DFT results

formation of [Ru(NO3)3(H2O)3] from [Ru(NO3)2(H2O)4]⁺ and NO3⁻ in aqueous solution with loss of H2O, ligand, in any protonation state: nitrate by LC-ωPBE-D3(BJ)/SMD//B3LYP-D4 with no outer waters (remark: the same calculation in ωB97M-V/SMD missed its lab check; the method's mean absolute error on like measurements is 8.8 log units) → binding constant expressed as log10 K at 25 °C 2.8
monoclinic HfO2, fluorine-nitrogen pair (F_{O}–N_{i}), charge +1, spin 1/2, on the O site with 3 Hf at a mean 2.08 Å, about C1 symmetry, nucleus: O with 1 N at 1.39 Å and 3 Hf at 2.16 to 2.31 Å, 1.39 Å from the atom with the most spin by PBEsol on HSE06 geometries (remark: this charge is never the stable one) → ¹⁷O A_iso -9.04 MHz, anisotropic ¹⁷O hyperfine coupling constant b (A∥ = a + 2b) -33.7 MHz, ¹⁷O quadrupole coupling constant -8.96 MHz, Voronoi atomic spin population ρ 0.186 electrons
TiCa2O4 (space group Pbca, orthorhombic) by DFT-PBEsol (remark: the same calculation in r2SCAN+rVV10 missed its lab check) → static dielectric constant (at 0 K) 63.7
H-covered Si(001)-2×1, strained by −1.5% in its plane, reaction H* + H* → H2(g) (recombinative desorption) at the two atoms of one dimer (Si-H and Si-H), surface cell area 2.29 nm² by ωB97M-V//r2SCAN+rVV10 (remark: not checked against measurements) → E_rxn to fully separated products 2.37 eV, reaction energy to the adsorbed products, before desorption 2.28 eV, E_des of the gaseous product 0.09 eV
an isolated pair of neutral K and Ge atoms, lowest electronic state found, head-on collision, by centre-of-mass energy by scalar-relativistic PBE0 (remark: not checked against measurements) → closest-approach distance at 1 eV 2.157 Å, closest-approach distance at 3 eV 1.951 Å, closest-approach distance at 10 eV 1.610 Å, closest-approach distance at 30 eV 1.316 Å, closest-approach distance at 100 eV 1.012 Å, closest-approach distance at 300 eV 0.745 Å
AlPt (space group P213, cubic) by RPBE on rescaled r2SCAN geometries (remark: not checked against measurements) → bulk Sharvin conductance per unit area in the [111] direction at 300 K 0.233 ×10¹⁵ S/m²
zinc-blende GeSi (space group F-43m), interstitial F by r2SCAN with HSE06 band edges (remark: a lower state may be missing) → highest stable defect charge state 1 e, lower limit of the stable charge states -1 e
AlN:Y (25 cat%), layered hexagonal structure with the layers fixed flat, cell and ions relaxed to zero stress, single Al36Y12N48 SQS cell by HSE06 on r2SCAN+rVV10 geometries (remark: not checked against measurements) → valence band top measured from that of the wurtzite phase, using anion alignment 1.05 eV, ΔE_c relative to wurtzite (anion-aligned) -0.33 eV